{"formula": "Na3DyCl6", "sg": "P21/c", "case": "Hf on Dy's site", "xc": "HSE06", "remark": "further charges may be stable; 4f levels left out", "(+/0) charge transition level above the VBM [eV]": 4.88, "(+/0) charge transition level below the CBM [eV]": 1.88, "(0/-) charge transition level above the VBM [eV]": 6.13, "(0/-) charge transition level below the CBM [eV]": 0.64}
{"formula": "diamond-cubic C", "case": "W diffusing interstitially, q=0", "xc": "RPA+ on HSE06's orbitals", "3D migration barrier [eV]": 4.31}
{"formula": "spinel Sn3N4", "sg": "Fd-3m, No. 227", "case": "Ga on the Sn site, Wyckoff position 8a at (0.12, 0.12, 0.12), chemical potentials set by the host's decomposition phases", "xc": "r2SCAN with HSE06 band edges", "formation energy ΔE_f with the Fermi level at the center of the bandgap [eV]": 2.03}
{"formula": "Ag2GeO3", "sg": "Cmc21, No. 36", "case": "(110) slab, outermost layer Ag, subsurface O, from the bulk band edges", "xc": "HSE06", "VBM depth below vacuum [eV]": 7.05}
{"formula": "BaOs2P2", "sg": "I4/mmm", "case": "(101) surface, ending in P over Os", "xc": "r2SCAN", "work function φ [eV]": 4.36}
{"formula": "θ-Al2O3", "sg": "C2/m, No. 12", "case": "Mg on the Al site adjacent to a vacant O site", "xc": "r2SCAN", "metastable (+/0) charge transition level above the VBM [eV]": 3.00, "metastable (0/-) charge transition level above the VBM [eV]": 2.76}
{"formula": "Zr6N", "sg": "P-31m, No. 162", "case": "(10-11) slab, outermost layer Zr, subsurface Zr, Zr and N", "xc": "r2SCAN", "surface energy σ [J/m²]": 2.08}
{"formula": "cubic double perovskite Sr2AlTaO6", "case": "(100) slab, outermost layer AlTaO4, subsurface Sr2O2, from the bulk band edges", "xc": "HSE06", "VBM depth below vacuum [eV]": 6.98}
{"formula": "C6H15NO8", "sg": "P21, No. 4", "case": "(101) slab, outermost layer H (out of 3 H), subsurface HO, H, O, 2 H (out of 3 H) and N", "xc": "r2SCAN+rVV10", "position of filled surface states above the valence band edge [eV]": 0.27, "half the trace of the surface stress tensor (tensile positive) [N/m]": 0.2}
{"formula": "RbLi6(BO3)2F", "sg": "Pnma, No. 62", "case": "(010) slab, outermost layer RbF, subsurface Li, from the bulk band edges", "xc": "r2SCAN", "VBM depth below vacuum [eV]": 4.89}
{"formula": "Pt5SnP", "sg": "P4/mmm, No. 123", "case": "(101) slab, outermost layer a half-occupied layer of Pt, subsurface Pt and Pt", "xc": "r2SCAN", "work function φ [eV]": 4.86}
{"formula": "Cd2B2O5", "sg": "P-1, No. 2", "case": "Be on the B site, 2i site at (0.32, 0.87, 0.18), under the growth conditions most favorable for the defect", "xc": "r2SCAN with HSE06 band edges", "formation energy in the +1 charge state with the Fermi level at the valence band maximum [eV]": 1.39, "formation energy in the 0 charge state with the Fermi level at the valence band maximum [eV]": 2.02, "formation energy in the -1 charge state with the Fermi level at the valence band maximum [eV]": 3.51}
{"formula": "Ca2CrSbO6", "sg": "P21/c", "case": "(10-1) surface, ending in 2 O over O, from the bulk band edges", "xc": "HSE06", "VBM depth below vacuum [eV]": 6.43}
{"formula": "Zn2GeSiP4", "sg": "I-4, No. 82", "case": "(001) slab, outermost layer a half-occupied layer of P, subsurface ZnSi, from the bulk band edges", "xc": "r2SCAN", "CBM depth below vacuum [eV]": 4.44}
{"formula": "AsSe2", "sg": "C2, No. 5", "case": "vacant Se site, 4c (0.03, 0.28, 0.93)", "xc": "DD-RSH-CAM", "remark": "further charges may be stable; From another starting structure this defect rearranged the whole cell, so a lower form exists, its energies are upper limits, and its levels may be wrong", "(2+/0) charge transition level above the VBM [eV]": 0.29, "(2+/0) charge transition level below the CBM [eV]": 1.54, "(0/2-) charge transition level above the VBM [eV]": 1.49, "(0/2-) charge transition level below the CBM [eV]": 0.34}
{"formula": "monoclinic HfO2", "case": "N on the O site adjacent to a vacant O site", "xc": "PBE0", "remark": "N_O–v_O(+6) may not be converged", "binding energy E_b (positive means attraction) for (N_O–Va_O)^{6+} from N_O^{4+} + Va_O^{2+} [eV]": -0.93}
{"formula": "HfZrO4", "sg": "Pc", "case": "Ta on Hf's site next to a vacancy of Hf, an ordered alloy", "xc": "PBE0", "(-/3-) charge transition level above the VBM [eV]": 2.16}
{"formula": "ZrTe2Br2", "sg": "C2/m, No. 12", "xc": "r2SCAN+rVV10", "exfoliation energy [meV/Å^2]": 15.6, "exfoliation energy [meV/atom]": 71, "ionization potential (IP) of the isolated layer [eV]": 5.63}
{"formula": "Tb3CuSnS7", "sg": "P63, No. 173", "case": "antisite Tb on the Sn sublattice", "xc": "r2SCAN with HSE06 band edges", "remark": "further charges may be stable; 4f levels left out", "(0/-) charge transition level above the VBM [eV]": 0.40, "(0/-) charge transition level below the CBM [eV]": 2.17}
{"formula": "SrMg2Ag", "sg": "Cmcm, No. 63", "case": "(001) slab, outermost layer Mg, subsurface SrAg", "xc": "r2SCAN", "work function φ [eV]": 3.34}
{"formula": "BaPdTeO6", "sg": "P312, No. 149", "case": "Ho on the Pd site", "xc": "HSE06", "remark": "further charges may be stable; 4f levels left out", "(0/-) charge transition level above the VBM [eV]": 0.67, "(0/-) charge transition level below the CBM [eV]": 2.64}
{"formula": "C12H6Li2O4", "sg": "P21/c, No. 14", "case": "Cl on the O site, 4e (0.08, 0.04, 0.69), μ_i from equilibrium with the host's decomposition phases", "xc": "r2SCAN+rVV10 with HSE06 band edges", "remark": "further charges may be stable", "formation energy ΔE_f with the Fermi level at the center of the bandgap [eV]": 2.59}
{"formula": "K6Na3GaSb4", "sg": "P63/mmc, No. 194", "case": "Mg on the Ga site, at the chemical potential limit most favorable to the defect", "xc": "r2SCAN+rVV10 with HSE06 band edges", "remark": "further charges may be stable", "formation energy ΔE_f with the Fermi level at the center of the bandgap [eV]": 0.50}
{"formula": "Ba2SrO3", "sg": "P-3m1, No. 164", "case": "(10-11) slab, outermost layer a half-occupied layer of Ba, subsurface O and Ba, from the bulk band edges", "xc": "r2SCAN", "CBM depth below vacuum [eV]": 0.19}